Calculated properties

MnPdO₄ (C2/m), two-dimensional crystal, 2-layer-thick film by HISS (remark: not the ground state) -> hole mass (harmonic mean over directions) 3.442 m_e, largest spin moment on one atom 2.865 μB
ordered Hg₀.₄Zn₀.₆Te (R3m) by DFT-r2SCAN -> hole mass (harmonic mean over directions) 0.131 m_e